1. ordered Hf₀.₅Ti₀.₅S₂ (space group P-6m2, no. 187), 1/1 superlattice: rev-vdW-DF2 formation energy per atom -1.4 eV/atom
2. Pb₃SeSI₂ (space group P2/m, no. 10), 2/2 superlattice: PET-MAD-S 1.6 (machine-learned potential) formation energy per atom -0.8 eV/atom
3. CrCu3 (space group Pm-3m): DFT (PBEsol) (remark: not the ground state; doubtful) formation energy per atom 0.3 eV/atom
4. PtNb (space group Pmma, no. 51): DFT-LDA (remark: doubtful: it includes the strain energy of another functional's geometry) formation energy per atom -0.6 eV/atom